Calculated properties

PET-OMAD corrected by PBEsol gives tetragonal magnesium metavanadate (MgV2O6) (I4/mmm) (temperature: 800) a difference between the largest and the smallest expansion along the cell's axes, from 300 K to 800 K, in dynamics under a potential corrected by DFT of 1.1 10⁻⁶/K.

PET-MAD corrected by r2SCAN predicts that indium orthovanadate-III (temperature: 800) has a difference between the largest and the smallest expansion along the cell's axes, from 300 K to 800 K, in dynamics under a potential corrected by DFT of 6.4 10⁻⁶/K.